Calculated properties

Q: What does rev-vdW-DF2 give for Bi1 Ge1 Sb1 Te4 (space group R3m, No. 160)?
A: The me* is 0.09 m_0.

Q: What does MS2 give for a chalcopyrite-type ZnSnP2(110) slab (7.9 Å film)?
A: The CBM depth below vacuum is 4.51 eV.
Measurements on ZnSnP2 (chalcopyrite, I-42d) find an electron affinity of 4.25 eV.

Q: What does DFT (PBE) give for a rock-salt BaS(110) slab (15.7 Å film)?
A: The surface energy σ is 0.68 J m-2.

Q: What does r2SCAN meta-GGA give for W2Mo5 (space group C2/m)?
A: The density of electronic states g(E) within roughly 0.2 eV on either side of the Fermi level is 0.524 states/eV per atom.

Q: What does HSE06 hybrid DFT give for a two-dimensional structure of P1 S11 Se12 W12?
A: The calculated max. energy gap near EF is 1.425 eV, the calculated gap between the highest occupied and lowest unoccupied levels is 0.609 eV and the largest on-site spin moment is 0.182 μB.

Task: estimate the r2SCAN meta-GGA result for Cr1 Fe1 Ni4 S8 (space group F-43m, No. 216).
Answer: density of electronic states g(E) within roughly 0.4 eV on either side of the Fermi level 0.603 states/eV per atom

Task: estimate the rev-vdW-DF2 result for a sheet of SnGeSSe (space group Pmc21) (4 layers) (remark: doubtful).
Answer: ionization energy 5.00 eV

Task: estimate the rev-vdW-DF2 result for antimony-site lead (Pb_Sb) (site 2 of 2) in Bi1 Pt1 Sb1 (space group R3, No. 146) (1 in 8) (remark: doubtful: it includes the strain energy of another functional's geometry).
Answer: substitution energy E_sub 0.63 eV

Q: What does DFT (PBE) give for a (110) film of InAs (about 11 Å thick, with Sb for the outermost As)?
A: The average nearest-neighbor distance is 2.682 Å, the thickness t measured between outermost atomic centres is 9.778 Å and the nearest-neighbour separation between a substitutional atom and the host film is 2.791 Å.

Q: What does PET-OMat-S (machine-learned potential) give for ZnCdTe2 (space group Fdd2)?
A: The volume is 32.8 Å^3/atom.

Task: estimate the DFT (PBEsol) result for neutral interstitial germanium (Ge_i) in Ge1 Si3 Sn2 (space group P3m1, No. 156) (24-atom cell, from the pure elements).
Answer: defect formation energy 2.19 eV

Q: What does DFT (PBEsol) give for a Co1 Ni2 Si6(10-10) slab (space group P-3m1, No. 164) (13.1 Å film)?
A: The surface energy σ is 1.81 J m-2.